TASK run on antifluorite potassium polonide (remark: doubtful) finished: hole effective mass (harmonic mean over directions) = 3.680 mₑ
PBEsol run on In6AlGaPtO8 (space group F-43m) (remark: doubtful) finished: hole effective mass (harmonic mean over directions) = 1.847 mₑ
r2SCAN run on Ba4MgSi4Sr3 (space group Pm, no. 6) finished: hole effective mass (harmonic mean over directions) = 1.153 mₑ, Hill shear modulus = 16.36 GPa, VRH Young's modulus = 41.53 GPa, enthalpy of mixing ΔH_mix from the Pnma end members BaSrSi and BaMgSi = 19.45 meV per atom, VRH Poisson's ratio = 0.269, polycrystalline P-wave velocity = 3.670 km/s
r2SCAN+D3(BJ) run on SnTeS4 (space group C2/m) finished: hole effective mass (harmonic mean over directions) = 0.630 mₑ
revTPSS run on In2Sb4O8BrCl (space group I4/mmm) finished: hole effective mass (harmonic mean over directions) = 0.682 mₑ
LDA run on sodium hexachloropalladate(IV) (space group R-3, no. 148) finished: hole effective mass (harmonic mean over directions) = 4.209 mₑ
PBEsol run on Al5GaP6Si6 (space group Cm, no. 8) finished: hole effective mass (harmonic mean over directions) = 0.307 mₑ, Hill shear modulus = 50.04 GPa, VRH Young's modulus = 126.0 GPa, highest Γ-point phonon frequency of the simulation cell = 494.6 cm-1, enthalpy of mixing ΔH_mix from the R3m end members AlSiP and GaSiP = -2.128 meV per atom, VRH Poisson's ratio = 0.259
r2SCAN+D3(BJ) run on ReSeTe (space group P-1) finished: hole effective mass (harmonic mean over directions) = 0.591 mₑ
r2SCAN run on zinc metasilicate (space group Pnma, no. 62) finished: hole effective mass (harmonic mean over directions) = 1.963 mₑ
r2SCAN run on As3Ga7N3Sb (space group R3, no. 146) (remark: doubtful) finished: hole effective mass (harmonic mean over directions) = 0.774 mₑ
PBEsol+U run on BeCu2GeS4 (space group C2, no. 5) finished: hole effective mass (harmonic mean over directions) = 0.437 mₑ
HISS run on ordered In0.25Ga0.75Se (space group Cm, no. 8), 2D form, 1-layer-thick film (remark: doubtful) finished: hole effective mass (harmonic mean over directions) = 4.569 mₑ
HLE17 run on PSe4Y (space group P-1, no. 2) (remark: doubtful) finished: hole effective mass (harmonic mean over directions) = 1.651 mₑ
PBEsol run on CsF6In2K (space group R3, no. 146) finished: hole effective mass (harmonic mean over directions) = 1.621 mₑ, Hill shear modulus = 9.97 GPa, VRH Young's modulus = 27.29 GPa, highest Γ-point phonon frequency of the simulation cell = 449.4 cm-1, enthalpy of mixing ΔH_mix from the R-3 end members KInF3 and CsInF3 = 7.525 meV per atom, VRH Poisson's ratio = 0.368
TM run on BiSbTe3 (space group Pmn2_1, no. 31), 2D form, 2L (remark: doubtful) finished: hole effective mass (harmonic mean over directions) = 0.449 mₑ
r2SCAN run on ordered Sn0.5Ge0.5Se (space group P2_1/c, no. 14) finished: hole effective mass (harmonic mean over directions) = 0.363 mₑ